* Er₄WN₄ (110) surface (P4/nmm): r2SCAN meta-GGA surface energy 1.5 J/m^2
* Y₃Ni (Pnma): r2SCAN meta-GGA net magnetic moment μ 0.2 μB per atom